When gaseous AlHF2 (name: difluorohydridoaluminium) is calculated with binary-encounter-Bethe (BEB) theory on G0W0 levels//ωB97X-D3(BJ) (remark: not checked against measurements), the total electron-impact ionization cross section at 200 eV is 4.43 Å², the total electron-impact ionization cross section at 500 eV is 2.82 Å² and the total electron-impact ionization cross section at 1000 eV is 1.77 Å². We ran LAK with a full core hole on r2SCAN geometries on an O atom (neighbours Ga at 1.80 Å (which has 4 O), Ga at 1.84 Å (3 O); 2.34 Å from the defect) at an O vacancy (charge 0; the missing O was bonded to 3 Ga; nearest metals Ga at 1.2 Å, Ga at 1.7 Å, Ga at 2.6 Å, Ga at 3.1 Å and Ga at 3.1 Å) in amorphous Ga-Zn oxide (Ga:Zn = 5:1) (remark: such values missed their lab check; a learned potential made the glass; includes a lasting rearrangement of the glass) and found that its shift of the onset of the O K-edge absorption (relative to the same atom without the defect) is -1.14 eV and its shift of the centroid of the O K-edge absorption (relative to the same atom without the defect) is -0.52 eV. When a C atom (in C2H5Al; bonded to 3 H and Al) of reacted AlMe3 (split into C2H5Al (on Ta), H (on Ta) and CH3 (on Ta)) on bare Ta(110) (coverage 0.81 per nm²) is calculated with RPBE ΔSCF on r2SCAN+rVV10 geometries (remark: its lab check passed, but had no case like this; other products may be lower; a charge-transfer final state, so the main line may lie higher), the core-level C 1s binding energy (from the Fermi level, calibrated to one measured line) is 283.61 eV. We ran HSE06 on r2SCAN geometries on an O atom (bonded to 1 Ga and 3 Zn; 3.80 Å from the defect) at interstitial H (charge -1; as a hydroxyl; nearest metals Zn at 2.3 Å, Zn at 2.4 Å, Zn at 2.4 Å, Zn at 2.7 Å and Ga at 2.9 Å) in amorphous Ga-Zn oxide (Ga:Zn = 1:2) (remark: such values missed their lab check; a learned potential made the glass; it may ionize in a larger cell; metals trap two of the electrons, and in HSE06 such forms are almost never as stable as charge +1; includes a lasting rearrangement of the glass) and found that its quadrupole coupling C_Q of ¹⁷O is 5.67 MHz. When diffusion of F interstitials along the Σ3 (111) symmetric tilt boundary with [1-10] tilt axis in CsCl-type IrAl is calculated with PBEsol (remark: not checked against measurements; some host atoms leave their sites in the lowest form), the segregation energy from the same defect in bulk IrAl (negative if bound) is -3.47 eV. When a free-standing (001) slab of antipolar orthorhombic (Pbca) ZrO2 with 6 cation layers (indexing cell: 10.1 × 5.3 × 5.1 Å, surfaces: bare, defects per 53 Å² cell: 1 Sr_Zr and 1 V_O, dopant position: second cation layer) is calculated with r2SCAN on r2SCAN+rVV10 geometries (remark: the same calculation in r2SCAN+rVV10 missed its lab check; includes a lasting rearrangement of the host; the doped film is only metastable with the dopants in the middle; includes a rearrangement of a face with the dopants in the middle), the segregation energy from the film's middle (negative if favorable) is -1.187 eV per Sr. We ran HSE06 on a Pd_i center in monoclinic As2Te3 (remark: a lower state may be missing; a further charge may be stable; this method missed its lab check) and found that its lowest stable charge is 0.00 e. When Bi on Ta's site in amorphous Ru50Ta50 (mean over sites) is calculated with PBEsol on r2SCAN geometries (remark: not checked against measurements; a learned potential made the glass; only 2 sites gave a value; sites were chosen for an easy hop of the host's atom), the binding energy to a neighbouring Ta vacancy (positive if they attract) is 0.36 eV and the barrier to hop into a neighbouring Ta vacancy is 0.10 eV. We ran r2SCAN on Ir on W's site in W2C (P-31m) (remark: not checked against measurements) and found that its solution energy (against bulk Ir and bulk W) is 1.12 eV. We ran r2SCAN ΔSCF on an In atom (with a share of the trapped electrons; neighbours O at 2.08, 2.09 and 2.10 Å; nearest metal Zn at 2.60 Å; 1.22 Å from the defect) at an O vacancy (charge 0; the missing O was bonded to 1 In and 2 Zn; nearest metals In at 1.2 Å, Zn at 1.8 Å, Zn at 1.8 Å, In at 3.4 Å and Zn at 3.5 Å) in amorphous In-Zn oxide (In:Zn = 1:1) (remark: not checked against measurements; a learned potential made the glass) and found that its core-level In 3d binding-energy shift (relative to its element's mean in the defect-free film) is -0.20 eV. When Lu on Hf's site next to Si on Hf's site in monoclinic HfO2 (P21/c) (charge 0, spin 1/2, about C1 symmetry, nucleus: Lu with 7 O at 2.13 to 2.85 Å, part of the defect, 4.64 Å from the atom with the most spin) is calculated with PBEsol on HSE06 geometries (remark: a lower, rearranged state exists), the net spin on the atom (in its Voronoi cell) is 0.005 electrons. We ran B2GP-PLYP-D3(BJ)//ωB97X-D3(BJ) on the gas-phase ion-pair formation e⁻ + Se(tBu)2 → Se(tBu)⁻ + tBu⁺ + e⁻ (remark: not checked against measurements) and found that its thermochemical threshold energy at 0 K is 7.21 eV. We ran r2SCAN on a single interstitial W atom in a-Ru46W28N26 (starting positions at the largest voids, after relaxation, mean over sites) (remark: not checked against measurements; a learned potential made the glass) and found that its solution energy (against bulk W) is 0.35 eV. We ran BEEF-vdW on rev-vdW-DF2 geometries on an ordered monolayer of the amine C8H19N (R-NH2 → RNH2*, R = octyl) on clean θ-TaN(0001) (Ta-terminated) (3.84 × 10¹⁴ molecules/cm², 2 per cell) (remark: not checked against measurements) and found that its work function of the uncoated surface is 5.25 eV. We ran RPBE at r2SCAN's lattice on Sn on C's site next to interstitial C in C (Fd-3m) (charge +1, Cs symmetry, local vibrational mode: the 2nd highest of 4 found about its light atoms) (remark: the defect has a further local mode, which wasn't calculated) and found that its harmonic wavenumber is 1676 cm-1. When Nb at the Σ13 (31-40)[0001] STGB in hcp Ru (substituted for Ru where the boundary is most open, one solute atom per 0.83 nm² of grain boundary) is calculated with r2SCAN (remark: this method missed its lab check), the segregation energy from a substitutional site in bulk Ru (negative if bound) is -1.01 eV. We ran rev-vdW-DF2 on the band of the Si-O stretch of OH bonded to Ru and Si (mixed with the C-C stretch of CH2 bonded to two C; 2 modes per cell) at the reacting site after the step Ru(chd)(CO)3 → Ru(chd)(CO)2* + CO (chd = 1,3-cyclohexadiene) on α-cristobalite SiO2(101) slab bearing 4.9 single silanols (≡Si-OH) per square nanometer of surface (1.6 nm² per periodic cell) (remark: the product may have lower forms) and found that its mean length of the stretching bonds is 1.662 Å. We ran ωB97M-V//ωB97X-D3(BJ) on the product complex of the gas-phase ligand exchange Al(CH3CH(CH3)O)(CH3)2 + SiCl(CH3)3 → Al(CH3)2Cl + Si(CH3)3(OCH(CH3)2) (spin singlet) (remark: not checked against measurements) and found that its enthalpy at 298 K relative to the separated reactants is -118.3 kJ/mol. When atomic site-swapping disorder in Nb3Al (No. 223) (direction-averaged, atomic motion neglected, long-range order 0.00, ordered limit 1, random limit 0) is calculated with LDA + Kubo-Greenwood on PBEsol geometries (remark: not checked against measurements), the residual resistivity is 108 μΩ cm. We ran r2SCAN with HSE06 band edges on Bi on Al's site in ScAl7N8 (Cm) (an ordered alloy, on the 2a site with 4 N neighbours at a mean 1.91 Å) (remark: spin-orbit coupling matters here, and is left out; the host's gap may be too narrow) and found that its transition level above valence band (-1/-2) is 4.64 eV and its transition level below conduction band (-1/-2) is 0.71 eV. We ran ωB97M-V/SMD//B3LYP-D4 on Si-N cleavage by F⁻(aq) + NH4⁺(aq) in Si(NHSiH3)F2-NHSiH3 (SiN cluster model) (3 additional explicit water molecules, 1 M preassociated etchant, associative pathway) (remark: this method missed its lab check) and found that its Gibbs energy of the third intermediate relative to the separated reactants (adduct, 25 °C) is 21.3 kJ/mol, its Gibbs energy of the fourth transition state relative to the separated reactants (Si-N breaks, 25 °C) is 34.0 kJ/mol and its Gibbs energy of the product complex relative to the separated reactants (25 °C) is -36.5 kJ/mol. We ran LAK on r2SCAN geometries on a Ga atom (bonded to 4 O at 1.81 to 1.93 Å) in amorphous In-Ga oxide (In:Ga = 1:1) (defect-free, quenched sample 5) (remark: such values missed their lab check; a learned potential made the glass) and found that its quadrupole coupling C_Q of ⁷¹Ga is -26.7 MHz. When initially bare tetragonal SrTiO3(001), TiO2-ended, after replacing 2.5 O per nm² by S (1.21 nm² slab cell) is calculated with HSE06//r2SCAN+rVV10 (remark: a rebuilt layer, which a real surface needn't reach), the shift of the vacuum level from the unmodified surface (against the potential deep in the slab) is -0.10 eV. When an N dangling bond (backed by two Si) near the interface of Si3N4 on the polar faces of Al0.25Ga0.75N (2.4 Å into the amorphous Si3N4 from interface 2, the N face, (000-1), of Al0.25Ga0.75N against Si3N4, total charge 0, reaction: N-H + H′2 → N-H′ + HH′) is calculated with r2SCAN+rVV10 (remark: one path at one site in one model; an end point may not be fully relaxed; more than one step, with one saddle converged; the path dips below its end; not checked against measurements), the reverse barrier is 1.18 eV. When the band of the O-H stretch of weakly hydrogen-bonded OH bonded to three La (the higher in wavenumber of 2 such; 2 modes per cell) at the reacting site before the step O-H* + MoO2Cl2 → O-MoO2Cl* + HCl on hydroxyl-terminated hexagonal La2O3(0001) with a surface OH density of 10.0 nm⁻² (1.2 nm² per periodic cell) is calculated with rev-vdW-DF2 (remark: one of several forms of this termination), the mean length of the stretching bonds is 0.973 Å. When perovskite SrHfO3 with 1 Bi for Sr and 1 Li for Sr in 8 formula units (lowest arrangement found, stress-free, space group Pm) is calculated with DD-PBE0 on r2SCAN+rVV10 geometries (remark: not checked against measurements), the calculated band gap is 5.95 eV. We ran RPBE//rev-vdW-DF2 on the reaction H2* → 2 H* on Al-terminated Al3Ta(110) precovered with 3.6 N(CH3)2 per nm² (slab cell with a surface area of 1.4 nm²) (remark: not checked against measurements) and found that its reaction energy (each species adsorbed separately) is -0.33 eV. When a Cl atom (in Cl3Si; bonded to Si, and to Zn of the surface; Cl-Si 2.17 Å, Cl-surface Zn 2.42 Å) of the adsorbed product of the step Si2Cl6 → SiCl3* + SiCl3* (SiCl3 = trichlorosilyl) on adsorbate-free wurtzite-type ZnO(10-10) (0.75 nm⁻² coverage) is calculated with PBEsol ΔSCF on r2SCAN+rVV10 geometries (remark: not checked against measurements; the product may have lower forms), the core-level Cl 2p3/2 binding-energy shift (relative to Cl bonded to Si in gaseous Si2Cl6) is -1.61 eV. We ran HSE06 on interstitial H near the interface of nitrided SiO2 on Si0.75Ge0.25(110) strained to Si (d = 9.5 Å from interface 1 into Si0.75Ge0.25, q = +1: 2 Si neighbours, q = -1: 1 Si neighbours) (remark: one site in one model; this method missed its lab check; includes rebonding) and found that its mass-weighted displacement ΔQ between the charge states (+1/-1) is 5.9 amu^½ Å. We ran r2SCAN molecular dynamics on the recoil ejection of SiO from the surface of initially bare β-Si3N4(10-10), then modified (2 N replaced by 3 O: 0.8 per nm²) (kick along the outward normal to the group SiO as a whole with ligands that it shared with its neighbours, which has 3 Si-N and 1 O-Si bonds to the surface and whose Si lies 1.21 Å below the highest atom, 1.32 nm² cell at 0 K, one trajectory after a recoil of 14.74 eV) and found that its magnetic moment within the SiO's atomic spheres (at 6.9 fs) is 0.00 μB, its magnetic moment within the SiO's atomic spheres (at 15.03 fs) is 0.00 μB, its magnetic moment within the SiO's atomic spheres (at 25.76 fs) is 0.29 μB, its magnetic moment within the SiO's atomic spheres (at 41.68 fs) is 0.38 μB, its magnetic moment within the SiO's atomic spheres (at 62.26 fs) is 0.10 μB and its magnetic moment within the SiO's atomic spheres (at 84.2 fs) is 0.00 μB. We ran PBE0-D3(BJ) on r2SCAN+rVV10 geometries on the reaction Si-C + CH3OH → Si-OCH3 + H-C of one molecule with one Si-C bond in silicon oxycarbide (amorphous, 9 at% C, 0 at% H, model formula Si42C10O64) (at a 1.93 Å scissile bond chosen as representative, where the attacked silicon has 2 O and 2 C ligands and the leaving carbon binds 4 Si, its other bonds at 109°, 113° and 117° to this one) (remark: the same calculation in r2SCAN+rVV10 missed its lab check on reaction energies; the glass is a bond-switching model; other bonds change too) and found that its reaction energy (from the free gas and the empty glass, negative if favourable) is -0.37 eV. We ran rev-vdW-DF2 on the step SiF4* → SiF3* + F* on Si-precovered CsCl-type RuSi(110) (Ru/Si termination, 14.4 Si nm⁻²) (slab cell with a surface area of 0.97 nm²) (remark: not checked against measurements; the surface itself rearranges) and found that its reaction energy (each species adsorbed separately) is -0.22 eV.